When InGa12Al6 (No. 166) is calculated with DFT-r2SCAN, the Im ε_inter at ħω = 0.5 eV is 346, the Im ε_inter at ħω = 0.75 eV is 179, the Im ε_inter at ħω = 1 eV is 120, the Im ε_inter at ħω = 1.25 eV is 69, the Im ε_inter at ħω = 1.5 eV is 46 and the Im ε_inter at ħω = 2 eV is 25.
When MgCoGe (P4/nmm) is calculated with DFT-r2SCAN, the Im ε_inter at ħω = 0.5 eV is 27, the Im ε_inter at ħω = 0.75 eV is 17, the Im ε_inter at ħω = 1 eV is 23, the Im ε_inter at ħω = 1.25 eV is 24, the Im ε_inter at ħω = 1.5 eV is 20 and the Im ε_inter at ħω = 2 eV is 12.
When TaVSi (No. 129) is calculated with DFT-r2SCAN, the Im ε_inter at ħω = 0.5 eV is 72, the Im ε_inter at ħω = 0.75 eV is 48, the Im ε_inter at ħω = 1 eV is 28, the Im ε_inter at ħω = 1.25 eV is 23, the Im ε_inter at ħω = 1.5 eV is 22 and the Im ε_inter at ħω = 2 eV is 24.
When Ba2Pd2GaAl (Ibam) is calculated with r²SCAN+rVV10, the Im ε_inter at ħω = 3 eV is 5.1 and the Im ε_inter at ħω = 5 eV is 3.9.
We ran DFT-r2SCAN on La2Au4InGa3 (No. 115) and found that its Im ε_inter at ħω = 3 eV is 10 and its Im ε_inter at ħω = 5 eV is 7.8.
When L21 Co2ZrAl is calculated with DFT-r2SCAN, the Im ε_inter at ħω = 0.5 eV is 12, the Im ε_inter at ħω = 0.75 eV is 11, the Im ε_inter at ħω = 1 eV is 9.2, the Im ε_inter at ħω = 1.25 eV is 13, the Im ε_inter at ħω = 1.5 eV is 16 and the Im ε_inter at ħω = 2 eV is 17.
We ran DFT-r2SCAN on ScMn2B4 (Immm) and found that its Im ε_inter at ħω = 3 eV is 13 and its Im ε_inter at ħω = 5 eV is 8.5.
When ScAg3 (No. 223) is calculated with DFT-r2SCAN, the Im ε_inter at ħω = 0.5 eV is 0.80, the Im ε_inter at ħω = 0.75 eV is 2.5, the Im ε_inter at ħω = 1 eV is 17, the Im ε_inter at ħω = 1.25 eV is 44, the Im ε_inter at ħω = 1.5 eV is 48 and the Im ε_inter at ħω = 2 eV is 26.
When LaCu2Al9 (No. 141) is calculated with DFT-r2SCAN, the Im ε_inter at ħω = 3 eV is 16 and the Im ε_inter at ħω = 5 eV is 5.2.
We ran DFT-r2SCAN on Sr3GaAlSi2 (Imm2) and found that its Im ε_inter at ħω = 0.5 eV is 4.5, its Im ε_inter at ħω = 0.75 eV is 5.1, its Im ε_inter at ħω = 1 eV is 9.6, its Im ε_inter at ħω = 1.25 eV is 9.7, its Im ε_inter at ħω = 1.5 eV is 8.3 and its Im ε_inter at ħω = 2 eV is 13.
When MgNi2Zn2 (No. 127) is calculated with DFT-r2SCAN, the Im ε_inter at ħω = 3 eV is 12 and the Im ε_inter at ħω = 5 eV is 6.9.
When Zr3Pd3In2Al (Amm2) is calculated with DFT-r2SCAN, the Im ε_inter at ħω = 0.5 eV is 22, the Im ε_inter at ħω = 0.75 eV is 34, the Im ε_inter at ħω = 1 eV is 30, the Im ε_inter at ħω = 1.25 eV is 28, the Im ε_inter at ħω = 1.5 eV is 30 and the Im ε_inter at ħω = 2 eV is 29.
When ScRu2Sb (Fm-3m) is calculated with DFT-r2SCAN, the Im ε_inter at ħω = 0.5 eV is 9.6, the Im ε_inter at ħω = 0.75 eV is 8.8, the Im ε_inter at ħω = 1 eV is 9.0, the Im ε_inter at ħω = 1.25 eV is 12, the Im ε_inter at ħω = 1.5 eV is 18 and the Im ε_inter at ħω = 2 eV is 27.
When LaNiAg (Cmcm) is calculated with DFT-r2SCAN, the Im ε_inter at ħω = 3 eV is 9.9 and the Im ε_inter at ħω = 5 eV is 6.1.
When Mg4PdAgAu2 (No. 166) is calculated with DFT-r2SCAN, the Im ε_inter at ħω = 3 eV is 4.9 and the Im ε_inter at ħω = 5 eV is 3.0.
We ran DFT-r2SCAN on Ba3Pd4Cu4 (No. 217) and found that its Im ε_inter at ħω = 0.5 eV is 12, its Im ε_inter at ħω = 0.75 eV is 23, its Im ε_inter at ħω = 1 eV is 33, its Im ε_inter at ħω = 1.25 eV is 34, its Im ε_inter at ħω = 1.5 eV is 29 and its Im ε_inter at ħω = 2 eV is 20.
When Ti2CuBi3 (No. 115) is calculated with DFT-r2SCAN, the Im ε_inter at ħω = 3 eV is 23 and the Im ε_inter at ħω = 5 eV is 9.1.
We ran DFT-r2SCAN on Hf3PdPt2ZnIn2 (No. 38) and found that its Im ε_inter at ħω = 3 eV is 14 and its Im ε_inter at ħω = 5 eV is 11.
When Mg2PdGa3 (Pmm2) is calculated with DFT-r2SCAN, the Im ε_inter at ħω = 0.5 eV is 62, the Im ε_inter at ħω = 0.75 eV is 43, the Im ε_inter at ħω = 1 eV is 38, the Im ε_inter at ħω = 1.25 eV is 30, the Im ε_inter at ħω = 1.5 eV is 26 and the Im ε_inter at ħω = 2 eV is 26.
When Ba3Mg7Zn4 (No. 12) is calculated with DFT-r2SCAN, the Im ε_inter at ħω = 0.5 eV is 110, the Im ε_inter at ħω = 0.75 eV is 62, the Im ε_inter at ħω = 1 eV is 41, the Im ε_inter at ħω = 1.25 eV is 35, the Im ε_inter at ħω = 1.5 eV is 26 and the Im ε_inter at ħω = 2 eV is 14.
When HfTi3C2 (No. 164) is calculated with DFT-r2SCAN, the Im ε_inter at ħω = 3 eV is 13 and the Im ε_inter at ħω = 5 eV is 11.
We ran DFT-r2SCAN on TbCoC2 (No. 38) and found that its Im ε_inter at ħω = 0.5 eV is 6.6, its Im ε_inter at ħω = 0.75 eV is 23, its Im ε_inter at ħω = 1 eV is 19, its Im ε_inter at ħω = 1.25 eV is 17, its Im ε_inter at ħω = 1.5 eV is 13 and its Im ε_inter at ħω = 2 eV is 11.
We ran DFT-r2SCAN on PdAu2Zn2 (R-3m) and found that its Im ε_inter at ħω = 0.5 eV is 72, its Im ε_inter at ħω = 0.75 eV is 48, its Im ε_inter at ħω = 1 eV is 28, its Im ε_inter at ħω = 1.25 eV is 21, its Im ε_inter at ħω = 1.5 eV is 17 and its Im ε_inter at ħω = 2 eV is 11.
When Pt2RhIn (No. 139) is calculated with DFT-r2SCAN, the Im ε_inter at ħω = 0.5 eV is 44, the Im ε_inter at ħω = 0.75 eV is 38, the Im ε_inter at ħω = 1 eV is 32, the Im ε_inter at ħω = 1.25 eV is 32, the Im ε_inter at ħω = 1.5 eV is 33 and the Im ε_inter at ħω = 2 eV is 23.